First-principles data

Q: What does DFT-r2SCAN give for ScHfP$_2$ (I4$_1$/amd, No. 141)?
A: The states at the Fermi level per eV per atom of its element (Sc 3d) is 0.39, the states at the Fermi level per eV per atom of its element (Hf 5d) is 0.67 and the states at the Fermi level per eV per atom of its element (P 3p) is 0.11.

Task: estimate the DFT-r2SCAN result for La$_2$Pt$_4$Sn$_3$Sb (P$\bar{4}$m2, No. 115).
Answer: states at the Fermi level per eV per atom of its element (La 5d) 0.78, states at the Fermi level per eV per atom of its element (La 4f) 0.13, states at the Fermi level per eV per atom of its element (Pt 5d) 0.29, states at the Fermi level per eV per atom of its element (Sn 5s) 0.062, states at the Fermi level per eV per atom of its element (Sn 5p) 0.42 and states at the Fermi level per eV per atom of its element (Sb 5s) 0.085

Q: What does DFT-r2SCAN give for Mg$_2$Au$_2$SbAs (Pm, No. 6)?
A: The states at the Fermi level per eV per atom of its element (Au 5d) is 0.032, the states at the Fermi level per eV per atom of its element (Sb 5s) is 0.015, the states at the Fermi level per eV per atom of its element (Sb 5p) is 0.16, the states at the Fermi level per eV per atom of its element (As 4s) is 0.036 and the states at the Fermi level per eV per atom of its element (As 4p) is 0.17.

Q: What does DFT-r2SCAN give for Rb$_2$GaTe$_3$O$_{12}$ (R$\bar{3}$m, No. 166)?
A: The states at the Fermi level per eV per atom of its element (Ga 4s) is 0.00, the states at the Fermi level per eV per atom of its element (Ga 4p) is 0.012, the states at the Fermi level per eV per atom of its element (Te 5s) is 0.001, the states at the Fermi level per eV per atom of its element (Te 5p) is 0.010 and the states at the Fermi level per eV per atom of its element (O 2p) is 0.48.

Q: What does DFT-r2SCAN give for ScWMo2 (Imm2)?
A: The states at the Fermi level per eV per atom of its element (Sc 3d) is 0.57, the states at the Fermi level per eV per atom of its element (W 5d) is 0.56 and the states at the Fermi level per eV per atom of its element (Mo 4d) is 0.77.

Q: What does DFT-r2SCAN give for Ca$_5$Pd$_6$Ag (Immm, No. 71)?
A: The states at the Fermi level per eV per atom of its element (Ca 3d) is 0.27, the states at the Fermi level per eV per atom of its element (Pd 4d) is 0.18 and the states at the Fermi level per eV per atom of its element (Ag 4d) is 0.050.

Task: estimate the DFT-r2SCAN result for LaYIn$_6$ (P4/mmm, No. 123).
Answer: states at the Fermi level per eV per atom of its element (La 5d) 0.57, states at the Fermi level per eV per atom of its element (La 4f) 0.17, states at the Fermi level per eV per atom of its element (Y 4d) 0.66, states at the Fermi level per eV per atom of its element (In 5s) 0.12 and states at the Fermi level per eV per atom of its element (In 5p) 0.30

Task: estimate the DFT-r2SCAN result for V$_2$PtN (R$\bar{3}$m, No. 166).
Answer: states at the Fermi level per eV per atom of its element (V 3d) 0.86, states at the Fermi level per eV per atom of its element (Pt 5d) 0.54 and states at the Fermi level per eV per atom of its element (N 2p) 0.069

Task: estimate the r2SCAN+rVV10 result for HgMnTe$_2$ (R3m, No. 160).
Answer: states at the Fermi level per eV per atom of its element (Hg 5d) 0.009, states at the Fermi level per eV per atom of its element (Mn 3d) 0.27, states at the Fermi level per eV per atom of its element (Te 5s) 0.009 and states at the Fermi level per eV per atom of its element (Te 5p) 0.53

Task: estimate the DFT-r2SCAN result for Ti$_4$PdBi$_2$ (I4/mcm, No. 140).
Answer: states at the Fermi level per eV per atom of its element (Ti 3d) 0.93, states at the Fermi level per eV per atom of its element (Pd 4d) 0.19, states at the Fermi level per eV per atom of its element (Bi 6s) 0.005 and states at the Fermi level per eV per atom of its element (Bi 6p) 0.15

Q: What does r2SCAN+U give for CuRhTeO$_6$ (C2/c, No. 15)?
A: The states at the Fermi level per eV per atom of its element (Cu 3d) is 0.084, the states at the Fermi level per eV per atom of its element (Rh 4d) is 1.41, the states at the Fermi level per eV per atom of its element (Te 5s) is 0.015, the states at the Fermi level per eV per atom of its element (Te 5p) is 0.022 and the states at the Fermi level per eV per atom of its element (O 2p) is 0.23.

Task: estimate the DFT-r2SCAN result for LaCu$_2$Sn$_2$ (I4/mmm, No. 139).
Answer: states at the Fermi level per eV per atom of its element (La 5d) 0.47, states at the Fermi level per eV per atom of its element (La 4f) 0.097, states at the Fermi level per eV per atom of its element (Cu 3d) 0.083, states at the Fermi level per eV per atom of its element (Sn 5s) 0.027 and states at the Fermi level per eV per atom of its element (Sn 5p) 0.29

Task: estimate the DFT-r2SCAN result for Y$_2$Pd$_3$Au$_2$ (C2/m, No. 12).
Answer: states at the Fermi level per eV per atom of its element (Y 4d) 0.56, states at the Fermi level per eV per atom of its element (Pd 4d) 0.099 and states at the Fermi level per eV per atom of its element (Au 5d) 0.034

Task: estimate the r2SCAN+rVV10 result for La$_6$Sb$_3$AsP$_2$ (C2/m, No. 12).
Answer: states at the Fermi level per eV per atom of its element (La 5d) 0.065, states at the Fermi level per eV per atom of its element (La 4f) 0.015, states at the Fermi level per eV per atom of its element (Sb 5s) 0.00, states at the Fermi level per eV per atom of its element (Sb 5p) 0.084, states at the Fermi level per eV per atom of its element (As 4s) 0.00 and states at the Fermi level per eV per atom of its element (As 4p) 0.043

Q: What does r2SCAN+rVV10 give for Pd$_3$TiSe$_4$ (P$\bar{4}$3m, No. 215)?
A: The states at the Fermi level per eV per atom of its element (Pd 4d) is 0.63, the states at the Fermi level per eV per atom of its element (Ti 3d) is 0.42 and the states at the Fermi level per eV per atom of its element (Se 4p) is 0.58.

Q: What does DFT-r2SCAN give for Sc$_6$Cu$_2$Ag (Immm, No. 71)?
A: The states at the Fermi level per eV per atom of its element (Sc 3d) is 1.09, the states at the Fermi level per eV per atom of its element (Cu 3d) is 0.080 and the states at the Fermi level per eV per atom of its element (Ag 4d) is 0.091.

Task: estimate the DFT-r2SCAN result for Ca$_2$Au$_3$Sn (Pmm2, No. 25).
Answer: states at the Fermi level per eV per atom of its element (Ca 3d) 0.31, states at the Fermi level per eV per atom of its element (Au 5d) 0.052, states at the Fermi level per eV per atom of its element (Sn 5s) 0.050 and states at the Fermi level per eV per atom of its element (Sn 5p) 0.56

Q: What does DFT-r2SCAN give for Sc$_4$InC$_2$Bi (P$\bar{6}$m2, No. 187)?
A: The states at the Fermi level per eV per atom of its element (Sc 3d) is 0.54, the states at the Fermi level per eV per atom of its element (In 5s) is 0.057, the states at the Fermi level per eV per atom of its element (In 5p) is 0.32, the states at the Fermi level per eV per atom of its element (C 2p) is 0.019, the states at the Fermi level per eV per atom of its element (Bi 6s) is 0.014 and the states at the Fermi level per eV per atom of its element (Bi 6p) is 0.28.

Task: estimate the DFT-r2SCAN result for NbMoS3 (P21/m).
Answer: states at the Fermi level per eV per atom of its element (Nb 4d) 0.79, states at the Fermi level per eV per atom of its element (Mo 4d) 0.33 and states at the Fermi level per eV per atom of its element (S 3p) 0.094

Task: estimate the DFT-r2SCAN result for LaRuCu (Imma, No. 74).
Answer: states at the Fermi level per eV per atom of its element (La 5d) 0.56, states at the Fermi level per eV per atom of its element (La 4f) 0.082, states at the Fermi level per eV per atom of its element (Ru 4d) 0.97 and states at the Fermi level per eV per atom of its element (Cu 3d) 0.10

Q: What does r2SCAN+rVV10 give for Te (tellurium) (C2/m, No. 12)?
A: The states at the Fermi level per eV per atom of its element (Te 5s) is 0.009 and the states at the Fermi level per eV per atom of its element (Te 5p) is 0.15.

Q: What does DFT-r2SCAN give for BaSr$_2$Pd (Pnna, No. 52)?
A: The states at the Fermi level per eV per atom of its element (Ba 5d) is 0.53, the states at the Fermi level per eV per atom of its element (Sr 4d) is 0.38 and the states at the Fermi level per eV per atom of its element (Pd 4d) is 0.026.

Q: What does DFT-r2SCAN give for Ag$_2$Au$_8$Al$_3$ (Cmmm, No. 65)?
A: The states at the Fermi level per eV per atom of its element (Ag 4d) is 0.041, the states at the Fermi level per eV per atom of its element (Au 5d) is 0.093 and the states at the Fermi level per eV per atom of its element (Al 3p) is 0.33.

Task: estimate the DFT-r2SCAN result for Cu$_4$Au$_4$Al$_3$ (I4/mmm, No. 139).
Answer: states at the Fermi level per eV per atom of its element (Cu 3d) 0.080, states at the Fermi level per eV per atom of its element (Au 5d) 0.063 and states at the Fermi level per eV per atom of its element (Al 3p) 0.25